Calculated properties

RuAl thermal ALD on Al/Ru-terminated RuAl(110) using RuH2(PF3)4 followed by Al(CH3CH(CH2)CH3)3, doses: 10 Pa for 2 s then 100 Pa for 10 s, with 5 s purges
functional: a mean-field microkinetic model on r2SCAN+rVV10//rev-vdW-DF2 (worse than guessing on published processes)
remark: this model missed its lab check; growth from the precursor alone may be false; the slab's lower magnetic state isn't used; no growth of RuAl, with solid AlF3 favoured; that may be false, as this functional puts deposition too far uphill; the co-reactant alone keeps depositing its own metal; the precursor alone deposits more if its residues can form a compound
net growth per cycle (GPC) of Al at 200 °C: 0.00 atoms/nm²
net growth per cycle (GPC) of Ru at 200 °C: 0.073 atoms/nm²